Computed values

## O atom in an interstitial position near the boundary between orthorhombic Hf<sub>0.5</sub>Zr<sub>0.5</sub>O<sub>2</sub>(100) and amorphous SiO<sub>2</sub>, 0.8 Å into the amorphous SiO2 from interface 2, bonded to 1 O + 1 Si at charge +2, bonded to 1 Hf + 2 Si at charge -2
TASK results
remark: one site in one model; the same calculation in HSE06 missed its lab check
E(+1/0) − E<sub>v</sub>, orthorhombic Hf<sub>0.5</sub>Zr<sub>0.5</sub>O<sub>2</sub>: 0.97 eV

## interface-adjacent O vacancy for o-Hf<sub>0.5</sub>Zr<sub>0.5</sub>O<sub>2</sub>(100) on a-Al<sub>2</sub>O<sub>3</sub>, 3.4 Å into the amorphous Al2O3 from interface 1, at a site bonded to 3 Al
TASK results
remark: one site in one model; a metastable level in HSE06; the defect moves or rebonds away from this site; a lower structure may be missing; the same calculation in HSE06 missed its lab check
E(+2/+1) − E<sub>v</sub>, orthorhombic Hf<sub>0.5</sub>Zr<sub>0.5</sub>O<sub>2</sub>: 4.94 eV